Simulation summary

formula & system & functional & remark & Mo–N distance to the 3 nearest N neighbors [Å] & k_stretch(Mo–N) for the 3 nearest N atoms [eV/Å²] & Mo–Al distance to the 3 nearest Al neighbors [Å] & k_stretch(Mo–Al) for the 3 nearest Al atoms [eV/Å²] & distance from Mo to each of its 4th through 6th closest N neighbors [Å] & Mo–N stretching force constant for the 4th to 6th nearest N atoms [eV/Å²] \\
\hline
AlN & Mo interstitial (Mo_i), charge state q = 0 & DFT-PBEsol & from a small supercell, whose images affect the defect strongly & 2.19 & 12.5 & 2.26 & 15.1 & 2.31 & 5.6 \\